Simulation summary

Within HSE03, the (11-20) surface of TiNb3CN3 (space group R3m) (6.2 Å film) is found to have a calculated energy gap of 0.00 eV.